First-principles data

Compound; Case; Theory; Remark; Result
gaseous GaH2(PH3); name: dihydrido(phosphine)gallium; CCSD(T)//ωB97X-D3(BJ); not checked against measurements; "ionisation energy (vertical) 6.71 eV; AIE 5.92 eV; E(neutral) − E(anion) with both at the neutral equilibrium geometry 0.51 eV; adiabatic electron affinity EA_ad 0.99 eV; first VDE of the corresponding monoanion 1.36 eV"
amorphous HfO2 with 6.7 OH per 100 Å² of surface; "reaction O-H* + Hf(NMe2)4 → O-Hf(NMe2)3* + HNMe2 (Hf(NMe2)4 = tetrakis(dimethylamido)hafnium) at a full inhibitor layer of hexamethyldisilazane (bound by SiMe3(NHSiMe3) + H* → SiC3H9* + SiC3H11N; 2.5 per nm²), less one molecule per cell,, A = 1.19 nm², P = 10 Pa"; transition-state theory on optB88-vdW//r2SCAN+rVV10; "not checked against measurements; from a constrained structure, not a true saddle; one patch of a glass that a learned potential made; the separated products may be too high; the top may be a constrained point on the way into the layer; with estimated vibrations"; "log10 of the net rate per site in s⁻¹ at 150 °C, ignoring competing reactions 4.1; log10 of the net rate per site in s⁻¹ at 250 °C, ignoring competing reactions 4.0; log10 of the net rate per site in s⁻¹ at 350 °C, ignoring competing reactions 2.9"
CH2CC adsorbed on Al-terminated RuAl(100) precovered with 1.9 tmm per nm²; 1.07 nm² cell, tmm: trimethylenemethane; RPBE//rev-vdW-DF2; the same calculation in rev-vdW-DF2 missed its lab check on clean surfaces; "formation energy ΔEf with respect to gaseous CH4 and H2 5.10 eV; ΔΔE_ads vs. clean surface (positive = weaker binding) 0.07 eV"
isolated Sb atom on substrate-free 1H-WSe2 single layer with two side-by-side through-thickness Se divacancies; at its landing site; r2SCAN+rVV10; this method missed its lab check; distance of the atom from the monolayer mid-plane 2.14 Å
an adlayer of PF3 on Al/Rh-terminated RhAl(110); 1.01 nm² cell; rev-vdW-DF2; -; "electron work function at a surface coverage of 1.0 nm⁻² 5.18 eV; mean net charge per adsorbate from Bader analysis, coverage 1.0 per nm² -0.03 e; electron work function at a surface coverage of 2.0 nm⁻² 5.25 eV; mean net charge per adsorbate from Bader analysis, coverage 2.0 per nm² -0.02 e; electron work function at a surface coverage of 3.0 nm⁻² 5.28 eV; mean net charge per adsorbate from Bader analysis, coverage 3.0 per nm² -0.01 e"
bare non-crystalline InGaZnO4; "C atom (in C2H5S; bonded to 2 H, C and S) of reacted EtSH (split into C2H5S (on Zn) and H (on O)), coverage = 0.86/nm2"; PBEsol ΔSCF on r2SCAN+rVV10 geometries; "not checked against measurements; one small patch, and a learned potential made the glass; other products may be lower"; core-level C 1s binding-energy shift (relative to C bonded to 2 H, C and S in gaseous EtSH) -0.53 eV
hydroxylated MgO(111), with 13.1 bridging OH per nm²; band of the Mg-O stretch of OH bonded to three Mg (2 modes per cell) at the reacting site after the step O-H* + MoO2Cl2 → O-MoO2Cl* + HCl, computational cell 0.9 nm² in area; r2SCAN+rVV10; the product may have lower forms; "average length of the bonds undergoing the stretching vibration 1.996 Å; interatomic force constant along the bond axis, from the Cartesian Hessian 5.2 eV/Å²"
a-SiOCN containing 11 at.% H (Si40O40N18C10H14 cell); reaction Si-C + H2O → Si-OH + H-C of one molecule with one Si-C bond, min. found across such bonds; rev-vdW-DF2 on r2SCAN+rVV10 geometries; "barely checked against measurements; the glass is a bond-switching model; probably about 0.2 eV too low, to judge by coupled cluster on molecules"; TS energy (relative to the isolated molecule and bare glass) 0.70 eV
In-Ga-Zn oxide (amorphous, 3:1:1 metal atomic ratio); "O atom (of a hydroxyl; neighbours In at 2.20 Å (which has 5 O), In at 2.21 Å (6 O), In at 2.38 Å (6 O); H at 1.009 Å; 1.01 Å from the defect) at interstitial H (charge +1; as a hydroxyl; nearest metals In at 2.6 Å, In at 2.6 Å, In at 2.8 Å, In at 2.9 Å and In at 3.1 Å)"; r²SCAN; "such values missed their lab check; a learned potential made the glass"; "C_Q (e²qQ/h) of ¹⁷O -3.62 MHz; EFG asymmetry parameter η 0.50"
fluorosilicate glass (SiOF) with 7% F (modelled as Si36F8O68); one N2 molecule, at one cell's lowest site, centred 3.04 Å from the nearest atom of the undisturbed glass, closest contact N to F 3.05 Å; rev-vdW-DF2 on r2SCAN+rVV10 geometries; "not checked against measurements; the glass is a bond-switching model"; solution energy E_sol (gas-phase reference, negative = bound) -0.24 eV
gas-phase reaction AlH2I → AlH2 + I; -; ωB97M-V//PBE0-D3(BJ); not checked against measurements; reaction enthalpy at 298 K 348.7 kJ mol⁻¹
gaseous TiF3(OH); name: trifluoro(hydroxo)titanium; ωB97M-V//ωB97X-D3(BJ); -; "Ti 3d contribution to the orbital occupied by the extra electron at the optimized anion geometry 74 %; F 2p contribution to the orbital occupied by the extra electron at the optimized anion geometry 10 %; fraction of the relaxed anion's excess-electron orbital outside the occupied free-atom shells 10 %; rms radius of the added electron's orbital at the anion equilibrium geometry 1.1 Å"
bare AlN(10-10); "surface N atom (bonded to 3 Al, and to Si of the adsorbate; 0.2 Å above the adsorbate-free surface's top heavy atom) beside the adsorbed product of the step SiMe3(NMe2) → SiMe3* + NMe2*, coverage 1.08 per nm²"; r2SCAN+rVV10; the product may have lower forms; "smallest bonded N–Al distance 1.93 Å; maximum bond distance r_max(N–Al) 1.97 Å; bond length between surface N and adsorbate Si 1.77 Å"
an O vacancy holding one H in amorphous In-Ga-Zn oxide (In:Ga:Zn = 1:1:2); charge 0, with H bonded to Zn at 1.69 Å, Zn at 1.74 Å, In at 2.42 Å, and 2.71 Å from the nearest O; r²SCAN; a learned potential made the glass; Bader charge on H -0.43 e
an isolated pair of neutral He and Xe atoms; lowest electronic state found, relative to the separate atoms; scalar-relativistic CCSD(T); the same calculation in r2SCAN missed its lab check on noble gases' repulsion below 80 eV; "interaction energy at a separation of 0.15 Å 3670.3 eV; interaction energy at a separation of 0.2 Å 2198.2 eV; interaction energy at a separation of 0.25 Å 1413.0 eV; interaction energy at a separation of 0.3 Å 946.5 eV; interaction energy at a separation of 0.35 Å 660.6 eV; interaction energy at a separation of 0.4 Å 480.3 eV"
B3 AlP; Si_i center, charge state +2; r²SCAN; -; "Si-Al bond length (4 nearest Al atoms) 2.58 Å; Si-P bond length (6 nearest P atoms) 2.71 Å"